Computed values

| Crystal | Space group | System | Functional | Remark | A_iso(⁶⁹Ga) [MHz] | Ga-69 dipolar hyperfine constant A_dip (A∥ = A_iso + 2A_dip) [MHz] |
|---|---|---|---|---|---|---|
| wurtzite GaN | P63mc | S on N's site next to a vacancy of Ga, charge -1, spin 1/2, about C1 symmetry, nucleus: Ga with 4 N at 1.92 to 1.95 Å, 1.94 Å from the atom with the most spin | HSE06 | the isotropic part lacks core polarization | -96.9 | 3.38 |